{"compound": "LaInO3", "space_group": "P21/m", "system": "(010) slab, 8.2 Å thin film", "method": "DFT (r2SCAN)", "ionization energy [eV]": 5.39}